Al4Sb3As [P-43m], Na on Al's site, an ordered alloy by r2SCAN+rVV10 (remark: this charge state isn't settled) → QTAIM charge of the Na atom with the defect in the 0 charge state 0.78 e
gaseous Ir(SiClF2)(CO)3 by ωB97X-D3(BJ) → molecular dipole moment 4.12 D
S adsorbed on clean Nb(110), coverage 9.8 nm⁻², 0.92 nm² surface cell by rev-vdW-DF2//r2SCAN+rVV10 (remark: a rebuilt layer, which a real surface needn't reach; r2SCAN+rVV10 missed its lab check on level shifts) → Φ 5.19 eV, Φ(modified) − Φ(unmodified) 0.47 eV
a-GaZnO (Ga:Zn = 5:1), O atom (bonded to 3 Ga at 1.84 to 1.97 Å), defect-free quenched configuration #3 by HSE06 on r2SCAN geometries (remark: such values missed their lab check; a learned potential made the glass) → NQCC C_Q for ¹⁷O 5.87 MHz
TS3 for Si–Ge cleavage by HF in the SiGe cluster model Si(OH)3-Ge(SiH3)3 in aqueous solution, 3 further explicit waters, etchant at 1 mol/L, associative path; at this point: H transfer by B3LYP-D4/C-PCM → Si–Ge(leaving group) distance 4.525 Å, magnitude of the imaginary frequency ν‡ 944 1/cm
fluorine interstitial close to the amorphous Al2O3/amorphous InGaZn4O7 interface, in amorphous Al2O3, 0.1 Å away from interface 1, relaxed coordination 1 × Al + 1 × Zn in charge state +1 and 2 × Al in charge state -1 by r2SCAN (remark: one site in one model; one charge is only metastable; the glass itself may hold the carrier; includes a wider rearrangement of the stack; the defect moves or rebonds away from this site; not converged with the cell's size; the same calculation in HSE06 missed its lab check) → (0/-1) charge transition level above the VBM of amorphous InGaZn4O7 0.08 eV
diamond cubic Si [Fd-3m], Bi on Si's site next to S on Si's site, charge 0, spin 1/2, about Cs symmetry, nucleus: Si with 1 S at 2.33 Å and 3 Si at 2.33 to 2.35 Å, with the most spin, mean of 2 alike by DD-PBE0 on HSE06 geometries (remark: probably depends on the cell's size; the isotropic part lacks core polarization) → ²⁹Si a_iso -24.4 MHz, ²⁹Si anisotropic HFCC A_aniso (A∥ = A_iso + 2A_aniso) -10.1 MHz
first transition state in the aqueous cleavage of the Si-H bond of SiH(SiH3)(OH)-H (a cluster model of silicon) by OH⁻, 3 further explicit waters, etchant at 1 mol/L, associative path; at this point: Si-O forms by ωB97M-V/SMD//B3LYP-D4 → Wiberg bond order between the central Si and the leaving H 0.89, IAO atomic charge at the Si centre 0.88 e, q_IAO(leaving H) -0.19 e, forming-bond Si–O Wiberg index 0.16
a-In–Ga–Zn–O with cation ratio In:Ga:Zn = 5:1:6, H atom (neighbours Zn at 1.58 Å (which has 3 O), In at 2.24 Å (3 O); nearest O at 2.40 and 2.73 Å) at an O vacancy with one H 3.7 Å away (charge -1; as H on metal; the missing O was bonded to 2 In and 2 Zn; the metals nearest to the vacant site are Zn at 1.8 Å, In at 2.0 Å, Zn at 2.3 Å, In at 2.7 Å and In at 3.4 Å) by r2SCAN (remark: such values missed their lab check, which had only other elements; a learned potential made the glass; it may ionize in a larger cell; metals trap two of the electrons, and in HSE06 such forms are almost never as stable as charge +1) → C_Q(²H) 0.058 MHz, asymmetry η_Q of the quadrupole coupling tensor 0.29
gas-phase silylation reaction CuI + Si2Cl6 → Cu(SiCl3) + SiCl3I by PW6B95-D3(BJ)//ωB97X-D3(BJ) (remark: not checked against measurements; the saddle lies below the separated products) → enthalpy of the singlet transition state relative to the separated reactants at 298 K 5.7 kJ mol⁻¹
wurtzite ZnO with Cd on 25% of the cation sites, (0001) film at -2% biaxial strain, one quasi-random Zn36Cd12O48 cell, lowest unconstrained path found for polarization reversal in 48 formula units by LDA (remark: not checked against measurements) → polarization switching barrier 69.5 meV per formula unit
a-InZnO (In:Zn = 2:1), In atom (bonded to 5 O; 2.42 Å from the defect) at interstitial H (charge -1; as a hydroxyl; nearest metals Zn at 2.2 Å, In at 2.3 Å, In at 2.4 Å, In at 2.6 Å and Zn at 2.7 Å) by HSE06 on r2SCAN geometries (remark: such values missed their lab check, which had only other elements; a learned potential made the glass; it may ionize in a larger cell; metals trap two of the electrons, and in HSE06 such forms are almost never as stable as charge +1; includes a lasting rearrangement of the glass) → ¹¹⁵In quadrupolar coupling constant C_Q 238 MHz